DFT results

harmonic transition-state theory on optB88-vdW//rev-vdW-DF2 predicts that Si2Cl6* → SiCl2SiCl3* + Cl* on Si-precovered Co/Si-terminated CoSi(100) (13.7 Si/nm²) (A = 1.17 nm²) (remark: the same calculation in rev-vdW-DF2 missed its lab check on clean surfaces' barriers; may be too fast, as any rise to the separated fragments isn't counted) has a lg(k_fwd/s⁻¹) at 200 °C of 7.7, a lg(k_fwd/s⁻¹) at 300 °C of 8.5, a lg(k_fwd/s⁻¹) at 400 °C of 9.0 and a log10 of the probability of reaction per surface impingement from the gas at 300 °C of -2.0.